Q: What does HISS give for rock-salt scandium monoselenide (Fm-3m)?
A: The N(E) within ~0.2 eV of E_F is 0.476 states/eV per atom and the ⟨v_F⟩ is 8.539 10⁵ m/s.

Q: What does sX-LDA give for O₄PtSn (C2/m)?
A: The electron band mass is 0.87 mₑ.

Task: estimate the HSE06@PBE result for a (1 0 0)-oriented surface of SSeTeZn₃ (Imm2) (6.1 Å film).
Answer: theoretical band gap E_g 2.39 eV

Task: estimate the DFT-LDA result for RhB (P63/mmc) (remark: doubtful: it includes the strain energy of another functional's geometry).
Answer: formation enthalpy -0.38 eV per atom

Task: estimate the r2SCAN meta-GGA result for a (0 0 1)-oriented surface of Cu₈Pt (I4/mmm) (3.6 Å film).
Answer: surface energy per unit area 1.77 J m-2

Q: What does mBEEF give for Ag₅AuIn₂ (Pbam)?
A: The N(E) within ~0.4 eV of E_F is 0.277 states/eV per atom.

Task: estimate the DFT (PBEsol) result for a neutral Ar interstitial defect in ScSb (scandium antimonide) (P6₃/mmc) (32-atom cell, Sb-rich).
Answer: ΔE_f 6.25 eV

Q: What does AM05 give for CdGe₂Na₆ (C2/m)?
A: The N(E) within ~0.4 eV of E_F is 0.186 states/eV per atom.

Task: estimate the r²SCAN+rVV10 result for Ag₂CdS₂Se₂Si (Fmm2).
Answer: mean atomic volume 23.6 Å³/atom

Q: What does MS1 give for Mg₂Se₃TeZn₂ (Cm)?
A: The electron band mass is 0.18 mₑ.

Q: What does r2SCAN meta-GGA give for Sn substituting for Al (site 1 of 2) in InGaAl2S6 (R3) (1 in 6) (remark: doubtful: the moment doesn't fit the electron count, so bands are partly filled on this k-mesh)?
A: The total spin moment m_s of the cell is 0.875 μB and the highest spin moment of any atom is 0.203 μB.

Task: estimate the r2SCAN meta-GGA result for Al₂Nb₃W₃ (R32).
Answer: mean atomic volume 16.3 Å³/atom

Q: What does HISS give for Cu₂Ge₄NbV (P4mm)?
A: The N(E) within ~0.4 eV of E_F is 0.165 states/eV per atom.

Task: estimate the DFT (PBEsol) result for a neutral Y vacancy defect (site 3 of 3) in Ag₄CaY₃ (P4/mmm) (32-atom cell, from the pure elements).
Answer: ΔE_f 2.41 eV

Task: estimate the rVV10 result for Sb-site Pd (3-fold site) in stibnite antimony trisulfide (Pnma) (1 in 16) (remark: doubtful: the moment doesn't fit the electron count, so bands are partly filled on this k-mesh).
Answer: theoretical largest eigenvalue gap in the neighborhood of the Fermi level 0.726 eV and theoretical HOMO-LUMO energy gap ΔE_HL 0.000 eV
Measurements on undoped Sb2S3 (antimonite, Pnma) find a band gap of 1.7 eV.

Q: What does r2SCAN meta-GGA give for a slab model of the (100) surface of NiSi₂Ti (about 11 Å thick (on the ordered crystal's own axes))?
A: The electron work function is 4.53 eV.

Task: estimate the r2SCAN meta-GGA result for the (10-10) surface of WCoGe (P-62m) (10.4 Å film) (remark: doubtful: the cells may differ in a second way, such as a distortion that only some of them made, so their differences needn't come from the stated change).
Answer: electron work function 4.38 eV

Task: estimate the r2SCAN meta-GGA result for Sn substituting for Al (site 3 of 3) in NbIr4Al5 (P4/mmm) (1 in 20).
Answer: N(E) within ~0.4 eV of E_F 0.294 states/eV per atom

Q: What does MVS give for a (11-20)-oriented surface of CsO₂Tl (R-3m) (7.1 Å film)?
A: The IP is 4.30 eV.

Q: What does HLE16 give for Al-site Zn (site 2 of 2) in AlKS₂ (C2) (1 in 8)?
A: The total spin moment m_s of the cell is 1.011 μB and the highest spin moment of any atom is 0.271 μB.

Q: What does SG4 give for a (1 1 0)-oriented surface of BaTa₂O₆ (barium metatantalate) (C2/m) (14.3 Å film)?
A: The IP is 6.40 eV.

Q: What does r2SCAN meta-GGA give for Pb substituting for Mo in Zr6MoAg (C2/m) (1 in 4)?
A: The a-axis length is 6.712 Å, the unit cell dimension b is 6.698 Å, the c lattice constant is 8.379 Å, the mean dopant–neighbour distance over the 8 closest atoms is 3.056 Å and the relative change in volume per atom is 1.942 %.

Task: estimate the r2SCAN meta-GGA result for a (1 0 0)-oriented surface of InLu₂Ni₂ (P4/mbm) (10.8 Å film) (remark: doubtful).
Answer: N(E) within ~0.2 eV of E_F 0.612 states/eV per atom

Task: estimate the PBEsol+DMFT result for a neutral C vacancy defect in CMn₂Sc₂Si₂ (I4/mmm) (35-atom cell) (remark: doubtful: the result may owe much to the strain of another method's geometry).
Answer: max. long-lived d moment (PM state) 0.864 μB and maximum equal-time d-shell moment 2.126 μB

Task: estimate the DFT (PBEsol) result for S₂SnSr (Pmn2₁).
Answer: Debye temperature from elastic constants 279.2 K

Q: What does optB86b-vdW give for a (1 0 0)-oriented surface of Al₂Cu₂Zn (Pmmn) (8.1 Å film) (remark: doubtful: it includes the strain energy of another functional's geometry)?
A: The surface energy per unit area is 1.42 J m-2.

Task: estimate the DFT-LDA result for a (11-20)-oriented surface of AsRhSr (P6₃/mmc) (8.3 Å film).
Answer: electron work function 3.72 eV

Q: What does r2SCAN meta-GGA give for a neutral Al vacancy (site 4 of 6) in NiAgCu2Al6 (Cm) (30-atom cell)?
A: The mean outward relaxation of the nearest neighbours around the defect is -0.033 Å and the largest displacement magnitude among host-lattice atoms is 0.100 Å.

Task: estimate the r2SCAN meta-GGA result for a neutral Nb vacancy defect in NbPdTa (P4/nmm) (24-atom cell, from the pure elements).
Answer: ΔE_f 3.34 eV

Task: estimate the vdW-DF3-opt1 result for Y-site La in cubic double perovskite Ba₂MoO₆Y (1 in 4) (remark: doubtful: it includes the strain energy of another functional's geometry).
Answer: ΔE_sub 1.52 eV

Task: estimate the HSE06 hybrid DFT result for Ti-site Hf in Al₁₆Pt₇Ti₆ (Fm-3m) (1 in 6).
Answer: N(E) within ~0.4 eV of E_F 0.220 states/eV per atom

Q: What does MS-PBEl give for Ba2CuO3 (Immm)?
A: The N(E) within ~0.2 eV of E_F is 0.113 states/eV per atom.